Calculated properties

At the PBE0-D3(BJ)//ωB97X-D3(BJ) level, the gas-phase dissociative ionization e⁻ + EtSH → CH2SH + CH3⁺ + 2 e⁻ (parent molecule: ethanethiol) (remark: not checked against measurements) shows a 0 K thermochemical limit for the reaction of 13.44 eV.
At the hybrid DFT (HSE06) level, Chevrel phase InMo6Se8 (space group R-3) (r2SCAN structure) shows a ρ₀λ product along a (constant mean free path approximation) of 45.6 ×10⁻¹⁶ Ω m², a product of bulk resistivity and electron mean free path for current along c, with constant mean free path of 40.0 ×10⁻¹⁶ Ω m² and a ρ·λ (constant-MFP model, with ρ taken as 3/Tr σ) of 43.6 ×10⁻¹⁶ Ω m².